When KFeMo2O8 [P-3m1, No. 164] is calculated with HSE12, the computed Eg is 4.28 eV. We ran r²SCAN on a slab cut parallel to the (100) plane of BaCdBiF (about 9 Å thick, orientation given in the ordered crystal's axes, with phosphorus in place of the outermost bismuth) and found that its computed Eg is 0.77 eV.